Simulation summary

Sr9Cu2Zn4O14 (C2/m), at 600 K by r²SCAN -> wavenumber below which vibrational modes carry 50% of the heat current 52 cm⁻¹, wavenumber below which vibrational modes carry 90% of the heat current 140 cm⁻¹
CrWO₄ (Cmmm, No. 65), at 300 K by r2SCAN+U -> wavenumber below which vibrational modes carry 50% of the heat current 100 cm⁻¹, wavenumber below which vibrational modes carry 90% of the heat current 254 cm⁻¹
MgGeF₄ (C2, No. 5), at 300 K by r2SCAN+rVV10 -> wavenumber below which vibrational modes carry 50% of the heat current 40 cm⁻¹, wavenumber below which vibrational modes carry 90% of the heat current 171 cm⁻¹
berlinite-type boron phosphate, at 600 K by r²SCAN -> wavenumber below which vibrational modes carry 50% of the heat current 115 cm⁻¹, wavenumber below which vibrational modes carry 90% of the heat current 367 cm⁻¹
Ag₂MnAlSe₄ (I-4, No. 82), at 300 K by r2SCAN+rVV10 -> wavenumber below which vibrational modes carry 50% of the heat current 21 cm⁻¹, wavenumber below which vibrational modes carry 90% of the heat current 84 cm⁻¹
BaSm₂ZnO₅ (Pnma, No. 62), at 300 K by r²SCAN -> wavenumber below which vibrational modes carry 50% of the heat current 49 cm⁻¹, wavenumber below which vibrational modes carry 90% of the heat current 183 cm⁻¹
La₃YFe₄O₁₂ (Pm, No. 6), at 600 K by r2SCAN+U -> wavenumber below which vibrational modes carry 50% of the heat current 55 cm⁻¹, wavenumber below which vibrational modes carry 90% of the heat current 232 cm⁻¹
RbGa₃ (I-4m2, No. 119), at 300 K by r²SCAN -> wavenumber below which vibrational modes carry 50% of the heat current 36 cm⁻¹, wavenumber below which vibrational modes carry 90% of the heat current 82 cm⁻¹